DFT results

| compound | system | method | distance between the Mo-Mo neighbours that the load stretches most (at 0% strain) [Å] | largest void radius at 0% strain (measured to the nearest nucleus) [Å] |
|---|---|---|---|---|
| Si substituting for Mo at the Σ3 (111)[1-10] symmetric tilt grain boundary in bcc Mo | one Si atom per 0.17 nm² of boundary, pulled along its normal at 0 K with the lateral lattice held, 30-site bicrystal 4.5 Å across at its narrowest with boundaries 14 Å apart, strain counted from the clean bicrystal's length | DFT-r2SCAN | 3.00 | 2.1 |